Computed values

Crystal & Space group & System & measured & Functional & Remark & Result \\
\hline
half-Heusler TiPtGe & - & - & - & r2SCAN+rVV10 & - & mean atomic volume 17 Å3/atom \\
bixbyite holmia & - & - & band gap = 5.42 eV & HSE06 & 4f levels left out & calculated band gap 5.6 eV \\
Ba$_{5}$As$_{3}$O & No. 140 & - & - & r²SCAN & - & calculated band gap 0.6 eV \\
ZnSnF$_{4}$ (zinc tin fluoride) & No. 36 & - & - & r2SCAN+rVV10 & - & mean atomic volume 14 Å3/atom \\
1T-tin(IV) selenide & - & - & formation enthalpy = -121.34 kJ/mol & r2SCAN+rVV10 & - & ΔE$_{f}$ -0.4 eV atom⁻¹ \\
LuZn$_{3}$GaO$_{6}$ (lutetium zinc gallium oxide) & No. 160 & - & - & r²SCAN & - & calculated density 6.78 g/cm3; energy above the convex hull of competing phases 33 meV/atom; cohesive energy E$_{c}$ 4.83 eV atom⁻¹ \\
ScCu$_{2}$ intermetallic & No. 139 & - & - & r2SCAN, from the elastic constants & - & compressional wave speed in the polycrystal 5.18 km/s; shear-wave speed in the polycrystal 2.68 km/s; elastic Debye temperature 356 K \\
ZnIn$_{5}$S$_{8}$ (zinc indium sulfide) & No. 216 & - & - & r²SCAN & - & calculated density 4.68 g/cm3; energy above the convex hull of competing phases 43 meV/atom; cohesive energy E$_{c}$ 3.40 eV atom⁻¹; density of states at the Fermi level 0.20 per eV per atom \\
Zr$_{2}$CuSi$_{4}$ (zirconium copper silicide) & No. 63 & (041)-oriented surface & - & r2SCAN+rVV10 & - & WF 4.9 eV \\
zirconium tritelluride & No. 11 & - & - & r2SCAN+rVV10 & - & shear modulus G 19 GPa; modulus of elasticity 48 GPa \\
σ-Ta$_{2}$Al & - & (201)-oriented surface & - & r²SCAN & - & WF 4.0 eV \\
La$_{5}$SnTe$_{4}$ (lanthanum tin telluride) & No. 87 & - & - & r2SCAN+rVV10 & - & calculated density 6.41 g/cm3; energy above the convex hull of competing phases -1 meV/atom; cohesive energy E$_{c}$ 5.15 eV atom⁻¹; density of states at the Fermi level 0.54 per eV per atom \\
HoAlO3 & Pnma & (120) surface & - & r2SCAN+rVV10 & - & surface energy per unit area 2.2 J/m² \\
Ba2Zr7O16 & R-3 & temperature: 300 & - & Boltzmann equation in the hybrid HSE06 & - & HSE06-BTE ⟨κ$_{l}$⟩ at room temperature 4.79 W m-1 K-1; LTC in the most thermally resistive direction at room temperature from the phonon Boltzmann equation at the HSE06 level 4.34 W m-1 K-1; anisotropy factor κ$_{lat}$(max)/κ$_{lat}$(min) at room temperature from the BTE with the HSE06 hybrid functional 1.31; mean relative phonon linewidth at room temperature (BTE, HSE06) 2.68 %; fractional contribution of the wave-like channel to κ$_{ph}$ at room temperature (BTE, HSE06 force constants) 14.64 % \\
ScNiCu intermetallic & No. 63 & - & - & linear response in r2SCAN & - & total EPC strength 0.33 \\
Cs2In2(Te4O10)(TeO3)2 & P-1 & - & - & DD-r2SCANH with spin-orbit coupling & - & excess of the smallest direct bandgap over the fundamental bandgap at the DD-r2SCANH level 0.07 eV \\